According to B3LYP-D4/C-PCM with no outer waters, [Ag(C3H4N2)2]+ in water (linear, singlet, ligand bound by 2 ring N, protonated at ring N ×2; ligand, in any protonation state: imidazole) has a N–H bond length for the most positively charged H of 1.019 Å, a zero point energy EZP of 384.2 kJ mol⁻¹ and an Ag coordination number of 2.